Calculated properties

Task: estimate the PBEsol+DMFT result for In₃Ni₂IrMg₃ (P6̄2m).
Answer: largest paramagnetic-state d-shell local moment at long times 0.070 μ_B, maximum instantaneous local moment of a d shell 0.935 μ_B and quasiparticle mass renormalization 1.169

Q: What does MACE-MPA-0 (machine-learned potential) give for RuMoVTa (P4mm)?
A: The lowest Γ-point phonon frequency excluding acoustic modes (imaginary reported as negative) is 130.0 cm^-1.

Q: What does PBEsol give for CuAu-type InAgS₂?
A: The lowest Γ-point phonon frequency excluding acoustic modes (imaginary reported as negative) is 38.12 cm^-1.

Q: What does WC give for HgSb₂S₄ (C2/m)?
A: The hole eff. mass (directional harmonic avg.) is 0.765 m₀.

Task: estimate the PBEsol result for Tl2MoCl6 (Fm-3m).
Answer: total magnetic moment per atom 0.22 Bohr magnetons per atom

Q: What does PBEsol give for SrCaRh2Zn (Imm2)?
A: The Debye temperature from elastic constants is 259.6 K.

Task: estimate the HSE06 result for Al₃BP₃Sb (Amm2).
Answer: vL (polycrystal) 7.227 km/s, shear sound speed (polycrystalline) 4.215 km/s and Debye temperature from elastic constants 513.1 K

Task: estimate the PBEsol result for ZrHfPb₂O₆ (R3).
Answer: lowest Γ-point phonon frequency excluding acoustic modes (imaginary reported as negative) 86.01 cm^-1, average electronic part of the relative permittivity 5.182 and orientationally averaged refractive index in the long-wavelength limit 2.276

Task: estimate the HSE06 result for HfPdAgGa (F-43m).
Answer: density of electronic states g(E) within roughly 0.2 eV on either side of the Fermi level 0.269 states/eV per atom and mean Fermi velocity ⟨vF⟩ 6.781 10⁵ m/s

Q: What does PBEsol+U give for hexagonal delafossite CuYO₂?
A: The atomic volume is 15.0 Å³/atom.

Q: What does r2SCAN give for W3VSi2C6 (P3m1) (at 2.5 GPa)?
A: The lowest Γ-point phonon frequency excluding acoustic modes (imaginary reported as negative) is 38.65 cm^-1.

Task: estimate the PBEsol result for Ru4PtAl5 (P4/mmm) (on the lattice of Co4PtAl5).
Answer: lowest Γ-point phonon frequency excluding acoustic modes (imaginary reported as negative) 84.17 cm^-1

Task: estimate the r2SCAN result for PtRhTi₂Si₂ (P6̄m2).
Answer: bulk modulus B0 199 GPa

Task: estimate the HSE06 result for ZnPtAgSc (F4̄3m) (on the lattice of ScRhPtZn).
Answer: density of electronic states g(E) within roughly 0.2 eV on either side of the Fermi level 0.374 states/eV per atom and mean Fermi velocity ⟨vF⟩ 8.211 10⁵ m/s

Task: estimate the r2SCAN result for Au₂Nb₃Ta (Amm2) (on the lattice of TaMo3Au2).
Answer: nearest-neighbor distance averaged over all atoms 2.733 Å and mean bond length between the Nb site and its 14 nearest neighbours 2.960 Å

Q: What does HSE12s give for Sn₂GeSi (P3m1) (+1.5% biaxial strain in the (11-20) plane, other dimensions held)?
A: The theoretical energy band gap is 0.00 eV.